Computed values

## monoclinic LuNbO4(22-1) with a hexagonal GaS(0001) overlayer
r2SCAN+rVV10 results
ideal work of separation: 0.29 J/m2
minimum atom–atom distance between film and substrate: 2.35 Å
interface dipole: 0.30 eV